r²SCAN gives monoclinic SrPH (#11) an electrons per atom (filled shells, P 3p) of 4.5, a band centre from the valence band top (filled shells, P 3p) of -1.88 eV, an electrons per atom (filled shells, H 1s) of 1.0 and a band centre from the valence band top (filled shells, H 1s) of -7.50 eV.